Within DD-PBE0 on HSE06 geometries, the La_Hf–H_i complex in HZO (HfZrO4) in Pc, No. 7 (polar orthorhombic phase, Hf and Zr in alternate (001) planes, charge +1, spin 1/2, about C1 symmetry, nucleus: Hf with 7 O at 2.03 to 2.25 Å, 2.09 Å from the atom with the most spin) (remark: a lower, rearranged state exists) is found to have a net spin within the atom's Voronoi cell of -0.012 electrons.

The C_Si–N_C complex in β-silicon carbide (3C polytype, charge 0, spin 1/2, about C3v symmetry, nucleus: Si with 4 C at 1.87 to 1.94 Å, 3.05 Å from the atom with the most spin, mean of 6 alike) was studied in DD-PBE0 on HSE06 geometries, where its net spin within the atom's Voronoi cell equals 0.019 electrons.

Within r2SCAN on HSE06 geometries, the F_O–Nb_Hf complex in monoclinic hafnia (charge 0, spin 1, on the O site with 3 Hf at a mean 2.08 Å, about C1 symmetry, nucleus: F with 2 Hf at 2.12 to 2.23 Å and 1 Nb at 2.22 Å, part of the defect, 2.22 Å from the atom with the most spin) is found to have a net spin within the atom's Voronoi cell of 0.058 electrons.

The As_Si–S_Si complex in silicon (Si) (charge 0, spin 1/2, about Cs symmetry, nucleus: Si with 4 Si at 2.36 to 2.37 Å, 5.88 Å from the atom with the most spin, mean of 2 alike) was studied in PBEsol on HSE06 geometries (remark: the cell is far too small for this state), where its net spin within the atom's Voronoi cell equals 0.008 electrons.

The B_Si–P_Si complex in hafnon (hafnium silicate) (charge -1, spin 1/2, about C1 symmetry, nucleus: Si with 4 O at 1.62 to 1.63 Å, 5.49 Å from the atom with the most spin) was studied in r2SCAN on HSE06 geometries (remark: this charge is never the stable one), where its net spin within the atom's Voronoi cell equals 0.001 electrons.

Si on Zr's site next to interstitial O in monoclinic ZrO2 in P21/c (charge +1, spin 1/2, about C1 symmetry, nucleus: Si with 6 O at 1.73 to 1.87 Å, part of the defect, 1.85 Å from the atom with the most spin) was studied in HSE06, where its net spin within the atom's Voronoi cell equals -0.007 electrons, its s-projected spin magnetization within the atom's PAW sphere equals -0.002 electrons, its spin-up minus spin-down p occupation in the atom's PAW sphere equals -0.004 electrons and its d contribution to the site's PAW-sphere spin magnetisation equals -0.002 electrons.

Cr on Mg's site in MgO in Fm-3m (charge +2, spin 1, about C2h symmetry, nucleus: Cr with 6 O at 1.92 to 1.99 Å, part of the defect and with the most spin) was studied in PBEsol on HSE06 geometries, where its net spin within the atom's Voronoi cell equals 1.896 electrons.

Within PBEsol on HSE06 geometries, Y on La's site next to a vacancy of O in hexagonal La2O3 in P-3m1 (charge -1, spin 1/2, on the O site with 6 La at a mean 2.73 Å, about C1 symmetry, nucleus: Y with 6 O at 2.22 to 3.05 Å, part of the defect, 5.19 Å from the atom with the most spin) (remark: this charge is never the stable one; the defect's images may have set the spin's place) is found to have a net spin within the atom's Voronoi cell of 0.070 electrons.

The As_Ga–B_Ga complex in gallium arsenide (GaAs) (charge +1, spin 1/2, about Cs symmetry, nucleus: Ga with 4 As at 2.45 to 2.49 Å, 5.72 Å from the atom with the most spin) was studied in HSE06, where its net spin within the atom's Voronoi cell equals 0.022 electrons, its s-projected spin magnetization within the atom's PAW sphere equals 0.007 electrons and its spin-up minus spin-down p occupation in the atom's PAW sphere equals 0.012 electrons.

The In_Ge–v_Ge complex in germanium (Ge) (at the measured lattice, charge 0, spin 1/2, about C2h symmetry, nucleus: In with 6 Ge at 2.87 to 2.90 Å, part of the defect, 2.87 Å from the atom with the most spin) was studied in r2SCAN on HSE06 geometries (remark: probably depends on the cell's size; sensitive to the k-mesh), where its net spin within the atom's Voronoi cell equals -0.001 electrons.

In_P in indium phosphide (InP) (charge +2, spin 1, about C3v symmetry, nucleus: P with 4 In at 2.54 to 2.59 Å, 3.99 Å from the atom with the most spin, mean of 3 alike) was studied in DD-PBE0 on HSE06 geometries (remark: the ground state is unsure), where its net spin within the atom's Voronoi cell equals 0.046 electrons.

Within r2SCAN on HSE06 geometries, the Ta_Sn–Zn_Sn complex in rutile tin dioxide in P4_2/mnm, No. 136 (charge 0, spin 1/2, about Cs symmetry, nucleus: Sn with 6 O at 2.01 to 2.08 Å, 4.7 Å from the atom with the most spin) is found to have a net spin within the atom's Voronoi cell of -0.001 electrons.

Within HSE06, Ag_Ti in tetragonal STO in I4/mcm, No. 140 (charge -2, spin 1/2, about Ci symmetry, nucleus: Ti with 6 O at 1.80 to 2.02 Å, 3.89 Å from the atom with the most spin, mean of 2 alike) (remark: some of the distortion may be the host's own) is found to have a net spin within the atom's Voronoi cell of 0.011 electrons, a s-projected spin magnetization within the atom's PAW sphere of 0.001 electrons, a spin-up minus spin-down p occupation in the atom's PAW sphere of 0.003 electrons and a d contribution to the site's PAW-sphere spin magnetisation of 0.012 electrons.

Cr_Si in disilicon dinitride oxide (Si2N2O) in Cmc2_1, No. 36 (charge -1, spin 3/2, about C1 symmetry, nucleus: Si with 1 O at 1.63 Å and 3 N at 1.68 to 1.73 Å, 3.08 Å from the atom with the most spin) was studied in r2SCAN on HSE06 geometries, where its net spin within the atom's Voronoi cell equals 0.008 electrons.

Ge on Al's site next to Y on Al's site in wurtzite AlN in P63mc (charge 0, spin 1/2, about C1 symmetry, nucleus: Ge with 4 N at 1.91 to 1.96 Å, part of the defect and with the most spin) was studied in DD-PBE0 on HSE06 geometries (remark: this charge is never the stable one), where its net spin within the atom's Voronoi cell equals 0.274 electrons.

Within HSE06, the Hf_Al–v_Al complex in θ-aluminum oxide in C2/m, No. 12 (charge 0, spin 1, on the Al site with 4 O at a mean 1.77 Å and the Al site with 4 O at a mean 1.77 Å, about Cs symmetry, nucleus: Hf with 6 O at 1.83 to 2.28 Å, part of the defect, 3.36 Å from the atom with the most spin) (remark: the ground state is unsure) is found to have a net spin within the atom's Voronoi cell of 0.000 electrons.

Cd on Ga's site next to Zn on Ga's site in zinc-blende GaP in F-43m (charge -1, spin 1/2, about Cs symmetry, nucleus: P with 4 Ga at 2.35 to 2.37 Å, 3.73 Å from the atom with the most spin, mean of 2 alike) was studied in HSE06, where its net spin within the atom's Voronoi cell equals 0.027 electrons, its s-projected spin magnetization within the atom's PAW sphere equals 0.001 electrons and its spin-up minus spin-down p occupation in the atom's PAW sphere equals 0.018 electrons.

Within PBEsol on HSE06 geometries, Si-site vanadium in β-silicon nitride (charge -2, spin 3/2, about Cs symmetry, nucleus: Si with 4 N at 1.65 to 1.77 Å, 3.0 Å from the atom with the most spin, mean of 2 alike) is found to have a net spin within the atom's Voronoi cell of 0.026 electrons.

Within PBEsol on HSE06 geometries, Al_Si in zircon-type ZrSiO4 (charge 0, spin 1/2, about Cs symmetry, nucleus: Si with 4 O at 1.62 to 1.64 Å, 3.98 Å from the atom with the most spin) (remark: a lower, rearranged state exists) is found to have a net spin within the atom's Voronoi cell of 0.000 electrons.